At the PBEsol level, W_Nb in tetragonal NbTi2N3 [I4/mmm] (site fraction 1/5) shows a lattice constant a of 3.018 Å, a lattice constant c of 12.77 Å, a mean distance from the doped site to its 6 nearest neighbours of 2.123 Å and a change in volume per atom of -0.529 %. According to PBE, monoclinic HfGe2SiO8 [P2] has a lattice constant a of 4.549 Å, a lattice constant b of 5.320 Å and a lattice constant c of 4.864 Å.